Calculated properties

## Fe4Ti3Ge4 (space group #71)
r²SCAN results
mean Bader basin volume (Ti): 10.9 Å³
mean Bader basin volume (Fe): 12.9 Å³
mean Bader basin volume (Ge): 18.5 Å³

## Al3In4MgSr2 (space group #115)
r²SCAN results
mean Bader basin volume (Sr): 21.3 Å³
mean Bader basin volume (Mg): 8.2 Å³
mean Bader basin volume (In): 36.0 Å³
mean Bader basin volume (Al): 20.8 Å³

## PtCu4Zn5 (space group P4/mmm)
r²SCAN results
mean Bader basin volume (Pt): 18.4 Å³
mean Bader basin volume (Cu): 12.7 Å³
mean Bader basin volume (Zn): 11.8 Å³

## Rh2YCa (space group #225)
r²SCAN results
mean Bader basin volume (Ca): 12.1 Å³
mean Bader basin volume (Y): 14.8 Å³
mean Bader basin volume (Rh): 25.7 Å³

## Au5AgMg6 (space group #65)
r²SCAN results
mean Bader basin volume (Mg): 5.8 Å³
mean Bader basin volume (Ag): 25.3 Å³
mean Bader basin volume (Au): 30.2 Å³

## ThPbTl2Se4 (space group #10)
r2SCAN+rVV10 results
mean Bader basin volume (Tl): 31.7 Å³
mean Bader basin volume (Pb): 25.7 Å³
mean Bader basin volume (Th): 22.5 Å³
mean Bader basin volume (Se): 34.0 Å³

## Sc2NbRu3 (space group Cmmm)
r²SCAN results
mean Bader basin volume (Sc): 9.8 Å³
mean Bader basin volume (Nb): 13.3 Å³
mean Bader basin volume (Ru): 21.2 Å³

## HfGa3Cl7 (space group #8)
r2SCAN+rVV10 results
mean Bader basin volume (Ga): 24.3 Å³
mean Bader basin volume (Hf): 11.5 Å³
mean Bader basin volume (Cl): 29.8 Å³

## Zr4ScS8 (space group #166)
r²SCAN results
mean Bader basin volume (Sc): 10.4 Å³
mean Bader basin volume (Zr): 12.8 Å³
mean Bader basin volume (S): 27.0 Å³

## InPtPdMg (space group #216)
r²SCAN results
mean Bader basin volume (Mg): 5.4 Å³
mean Bader basin volume (Pd): 20.3 Å³
mean Bader basin volume (Pt): 24.9 Å³
mean Bader basin volume (In): 15.8 Å³

## ZnSnO3 (space group R-3c)
r²SCAN results
mean Bader basin volume (Zn): 10.3 Å³
mean Bader basin volume (Sn): 9.6 Å³
mean Bader basin volume (O): 12.4 Å³

## Y6Bi2As3Te (space group C2/m)
r2SCAN+rVV10 results
mean Bader basin volume (Y): 16.4 Å³
mean Bader basin volume (Bi): 42.0 Å³
mean Bader basin volume (As): 34.9 Å³
mean Bader basin volume (Te): 40.2 Å³

## ScMg3Pt3 (space group Cmmm)
r²SCAN results
mean Bader basin volume (Sc): 11.6 Å³
mean Bader basin volume (Mg): 6.7 Å³
mean Bader basin volume (Pt): 31.9 Å³

## Ca2BaF7 (space group #12)
r²SCAN results
mean Bader basin volume (Ba): 21.0 Å³
mean Bader basin volume (Ca): 11.7 Å³
mean Bader basin volume (F): 14.0 Å³

## RuBiSbO6 (space group #163)
r²SCAN results
mean Bader basin volume (Bi): 18.0 Å³
mean Bader basin volume (Ru): 10.9 Å³
mean Bader basin volume (Sb): 9.2 Å³
mean Bader basin volume (O): 13.5 Å³

## glaserite-type Cs1.5Na0.5MoO4
r²SCAN results
mean Bader basin volume (Cs): 34.4 Å³
mean Bader basin volume (Na): 9.3 Å³
mean Bader basin volume (Mo): 11.1 Å³
mean Bader basin volume (O): 19.0 Å³

## Mg23Ce6P (space group #225)
r²SCAN results
mean Bader basin volume (Ce): 28.3 Å³
mean Bader basin volume (Mg): 24.7 Å³
mean Bader basin volume (P): 30.3 Å³

## Fe4Pd5Pt (space group P4/mmm)
r²SCAN results
mean Bader basin volume (Fe): 11.0 Å³
mean Bader basin volume (Pd): 15.8 Å³
mean Bader basin volume (Pt): 16.6 Å³

## Mn4WNb3 (space group #47)
r²SCAN results
mean Bader basin volume (Nb): 13.9 Å³
mean Bader basin volume (W): 16.6 Å³
mean Bader basin volume (Mn): 13.3 Å³

## Ta2Te4O13 (space group #2)
r²SCAN results
mean Bader basin volume (Ta): 9.0 Å³
mean Bader basin volume (Te): 17.0 Å³
mean Bader basin volume (O): 14.7 Å³

## MgMnO2 (space group P21/m)
r2SCAN+U results
mean Bader basin volume (Mg): 4.6 Å³
mean Bader basin volume (Mn): 9.3 Å³
mean Bader basin volume (O): 13.3 Å³

## Zr2CdNaF11 (space group #12)
r²SCAN results
mean Bader basin volume (Na): 8.8 Å³
mean Bader basin volume (Cd): 14.3 Å³
mean Bader basin volume (Zr): 9.5 Å³
mean Bader basin volume (F): 16.3 Å³

## ZnLiNa2Br5 (space group #36)
r2SCAN+rVV10 results
mean Bader basin volume (Na): 10.4 Å³
mean Bader basin volume (Li): 4.0 Å³
mean Bader basin volume (Zn): 13.0 Å³
mean Bader basin volume (Br): 37.9 Å³

## ReAg3Cl7 (space group #8)
r2SCAN+rVV10 results
mean Bader basin volume (Ag): 21.6 Å³
mean Bader basin volume (Re): 13.3 Å³
mean Bader basin volume (Cl): 26.2 Å³

## Zn3BaF9 (space group #191)
r²SCAN results
mean Bader basin volume (Ba): 27.4 Å³
mean Bader basin volume (Zn): 8.0 Å³
mean Bader basin volume (F): 14.1 Å³

## Ga6Au3Ca2 (space group #189)
r²SCAN results
mean Bader basin volume (Ca): 14.2 Å³
mean Bader basin volume (Au): 28.2 Å³
mean Bader basin volume (Ga): 18.1 Å³

## Cu3Zr4P8 (space group #115)
r²SCAN results
mean Bader basin volume (Zr): 12.9 Å³
mean Bader basin volume (Cu): 11.8 Å³
mean Bader basin volume (P): 18.6 Å³

## K2ZnPt2O6 (space group C2/m)
r²SCAN results
mean Bader basin volume (K): 18.1 Å³
mean Bader basin volume (Zn): 9.2 Å³
mean Bader basin volume (Pt): 13.3 Å³
mean Bader basin volume (O): 12.9 Å³

## Zn2Mg3Ba2 (space group #12)
r²SCAN results
mean Bader basin volume (Ba): 33.5 Å³
mean Bader basin volume (Mg): 18.1 Å³
mean Bader basin volume (Zn): 43.5 Å³

## Pd2LaGe3 (space group #139)
r²SCAN results
mean Bader basin volume (La): 21.5 Å³
mean Bader basin volume (Pd): 19.8 Å³
mean Bader basin volume (Ge): 19.1 Å³

## ZrIBr2 (space group #40)
r2SCAN+rVV10 results
mean Bader basin volume (Zr): 14.4 Å³
mean Bader basin volume (I): 46.1 Å³
mean Bader basin volume (Br): 36.6 Å³

## PuNaSeS (space group #160)
r²SCAN results
mean Bader basin volume (Na): 9.7 Å³
mean Bader basin volume (Pu): 21.1 Å³
mean Bader basin volume (Se): 37.1 Å³
mean Bader basin volume (S): 33.6 Å³